Simulation summary

Crystal  Symmetry  Functional  Crystallographic density D_x [g/cm3]  Atomisation energy per atom [eV per atom]
Na3SbO  Pnnm  r2SCAN+rVV10  2.93  2.86